## RuCoGa₂(110) (space group Fm3̄m, cubic), 6.2 Å thick layer
HSE12s results
work function: 4.7 eV

## Ca6Pt5Ag (space group Cmmm), (010) surface, 14.6 Å film
r²SCAN results
remark: doubtful
work function: 2.9 eV

## TiNbFe₄(101̄0) (space group P3̄m1, trigonal), 4.0 Å thick layer
r²SCAN results
remark: doubtful
work function: 4.2 eV

## Nb2TiC3 (space group C2/m), (010) surface, 4.7 Å film
r2SCAN+D3(BJ) results
work function: 3.9 eV